Calculated properties

With r2SCAN+rVV10, we obtain for GaSbSe [Cm, No. 8] (remark: doubtful) an electron effective mass m* of 0.56 m_e.